Calculated properties

r2SCAN predicts that monoclinic BaCdTiSe4 in P2_1/m, monoclinic has a volume of 29.4 Å³ per atom.
r2SCAN predicts that orthorhombic FeNi5(010) surface in Cmmm, orthorhombic (5.2 Å thick layer) has a largest spin moment on one atom of 3.093 μB.
r2SCAN+D3(BJ) gives a neutral B vacancy (site 1 of 3) in Sr2H3B5O11 in C2 (42-atom cell) a net spin moment of the cell of 3 μB and a largest spin moment on one atom of 0.566 μB.
PBEsol gives HfTiS4 in Imma (remark: doubtful: the cell and its end members may not have kept one structure) an energy of mixing from TiS2 and HfS2 in the Fd-3m structure of 12.68 meV/atom.
LDA gives orthorhombic MgRuIn2(110) surface in Cmcm, orthorhombic (9.7 Å thick layer) (remark: doubtful: it includes the strain energy of another functional's geometry) a surface energy of 1.39 J/m².
PBEsol predicts that orthorhombic ordered Ta0.5Nb0.5Au2 in Cmmm, orthorhombic has a bulk modulus of 213 GPa.
r2SCAN gives UN in Fm-3m (remark: doubtful) a shear modulus (Hill average) of 66.47 GPa, a Young's modulus (Hill average) of 179.3 GPa, an elastic constant C11 of 360.3 GPa, an elastic constant C12 of 116.7 GPa, an elastic constant C44 of 43.25 GPa and a Poisson's ratio (Hill average) of 0.349. In the lab, UN (Fm-3m) shows a shear modulus of 97 GPa, a Young's modulus of 261.84 GPa (293 K) and a Poisson's ratio of 0.25.
r2SCAN gives monoclinic Cs4IrO4(010) surface in C2/m, monoclinic (6.7 Å thick layer) an ionization energy of 1.31 eV.
r2SCAN predicts that orthorhombic Hf4PtAu7Al4 in Imm2, orthorhombic (closely spaced impurity pair) has a density of states within about 0.4 eV of the Fermi level of 0.269 states/eV per atom.
PET-OMat-S (machine-learned potential) predicts that tetragonal WPd4 in I4/m, tetragonal has a volume of 15.1 Å³ per atom.
HSE06+D3(BJ) gives a neutral Mo vacancy (site 1 of 3) in Mo3VS5Se3 in P3m1 (36-atom cell) (remark: doubtful: the cells may be in different spin or electronic states, so their differences needn't come from the stated change) a density of states within about 0.4 eV of the Fermi level of 0.164 states/eV per atom, a spin polarisation near the Fermi level of 2.84 % and a net spin moment of the cell of 3.029 μB.
SevenNet-0 (machine-learned potential) predicts that an In substitutional on Nb in monoclinic niobium tetratelluride (NbTe4) in C2/c, monoclinic (1 of 6 replaced) has a substitution energy of 1.20 eV.
r2SCAN gives a (110) film of Pd5Sn (thickness ≈ 9 Å, indexed as {111} in the underlying cubic cell, Ni substituted for the outermost Pd) (remark: doubtful) a work function of 4.60 eV.
PBEsol predicts that an In substitutional on Ir (site 3 of 3) in orthorhombic WIr2Co in Amm2, orthorhombic (1 of 16 replaced) (remark: doubtful) has a net spin moment of the cell of 4.36 μB.
PBEsol gives Nb substituting for Ta in ScTa2Fe9 in C2/m (1 in 6) a density of states within about 0.4 eV of the Fermi level of 1.170 states/eV per atom, a spin polarisation near the Fermi level of -9.66 %, a net spin moment of the cell of 33.41 μB and a largest spin moment on one atom of 1.751 μB.
v2-sregTM gives a neutral Sn vacancy defect (site 1 of 2) in monoclinic CuGaSn3O8 in Cm, monoclinic (calculated in a cell of 26 atoms) a density of states within about 0.4 eV of the Fermi level of 0.272 states/eV per atom.
PBEsol predicts that monoclinic Pb4SnSe4Te(010) surface in Cm, monoclinic (8.7 Å thick layer) has an ionization energy of 4.59 eV.
PBEsol predicts that rhombohedral Ba2MgAu6Si(11-20) surface in R-3m, rhombohedral (6.7 Å thick layer) has a surface energy of 0.70 J/m².
PBEsol+DMFT predicts that a Mn substitutional on Ru in cubic TiVRuSn in F-43m, cubic (1 of 8 replaced) has a largest lasting moment of a d shell in the paramagnet of 2.521 μB and a largest instantaneous moment of a d shell of 2.901 μB.
rev-vdW-DF2 predicts that monoclinic Sn4Se3SC4N4F4 in Pm, monoclinic has an electron effective mass of 0.77 electron masses.
r2SCAN gives hexagonal YCuP(11-20) surface in P-6m2, hexagonal (7.8 Å thick layer) a surface energy of 1.60 J/m².
HISS predicts that orthorhombic Ca3In3Sn2(110) surface in Cmcm, orthorhombic (8.7 Å thick layer) (remark: doubtful: it includes the strain energy of another functional's geometry) has a surface energy of 0.74 J/m².
PBEsol gives orthorhombic Mn3Al2B2(100) surface in Cmmm, orthorhombic (7.1 Å thick layer) a calculated band gap of 0.00 eV.
r2SCAN predicts that the (100) surface of Ba2TaS2Se2 in I4/mmm (11.9 Å film) has a mean distance to the nearest neighbour of 2.696 Å, a distance between the film's outermost nuclei of 9.897 Å and a shortest distance between two atoms of 2.249 Å.
r2SCAN gives an Ag substitutional on Pt in orthorhombic platinum silicide (1 of 16 replaced) a density of states within about 0.4 eV of the Fermi level of 0.248 states/eV per atom.
r2SCAN predicts that the (110) surface of V4Ru3Co in P4/mmm (6.3 Å film) (remark: doubtful) has a surface energy of 2.62 J/m².
PET-OMAD-S (machine-learned potential) predicts that orthorhombic Cu3Pd3Au6In4 in Fmmm, orthorhombic has a shear modulus (Hill average) of 24.88 GPa, a Young's modulus (Hill average) of 70.48 GPa, a highest zone-centre vibration of the computed cell of 189.8 cm⁻¹, a Poisson's ratio (Hill average) of 0.416, a longitudinal speed of sound in a polycrystal of 3.552 km/s and a transverse speed of sound in a polycrystal of 1.344 km/s.
TM predicts that a Cu substitutional on Al in alpha2-trititanium aluminide (1 of 12 replaced) (remark: doubtful: the moment doesn't fit the electron count, so bands are partly filled on this k-mesh) has a calculated gap between filled and empty levels of 0.000 eV.
HSE12+SOC predicts that tetragonal TaRhCoZn(100) surface in I-4m2, tetragonal (4.0 Å thick layer) has a calculated band gap of 0.00 eV.
HSE06 gives tetragonal HfCuGe2(100) surface in P4/nmm, tetragonal (7.5 Å thick layer) a work function of 4.43 eV.
r2SCAN gives monoclinic Zr4HfWPd2Si8 in Cm, monoclinic a density of 7.410 g/cm³, a lattice constant a of 10.55 Å, a lattice constant b of 7.529 Å, a lattice constant c of 8.011 Å, a β of the conventional cell of 124.9 ° and a mean distance from Hf to its 7 nearest neighbours of 2.726 Å.
r2SCAN+D3(BJ)-ATM predicts that monoclinic VIn7Se8 in Pm, monoclinic (middle one of the dopant pairs) has a net spin moment of the cell of 4 μB, a largest spin moment on one atom of 2.030 μB and an interaction energy of the pair (negative for attraction) of 0.068 eV.